hexagonal ZnO(11-20) covered by orthorhombic LaInO3(110) was studied in r²SCAN+rVV10 with HSE06 band edges, where its VBO (film relative to the substrate) equals -0.264 eV and its CBO (film relative to the substrate) equals 1.56 eV. Hf3SnO8 (space group P2) was studied in DFT-HSE06, where its calculated direct band gap equals 5.63 eV and its calculated band-gap energy (incl. SOC) equals 5.51 eV. Within r²SCAN+rVV10 with HSE06 band edges, tetragonal CuGaSe2(110) covered by tetragonal HgCdTe2(100) [zincblende (110)] is found to have a VBO (film relative to the substrate) of 0.0201 eV and a CBO (film relative to the substrate) of -0.911 eV. tetragonal CaGeN2(110) covered by orthorhombic Pb3O4(110) was studied in r²SCAN+rVV10 with HSE06 band edges, where its VBO (film relative to the substrate) equals -0.143 eV and its CBO (film relative to the substrate) equals -2.41 eV.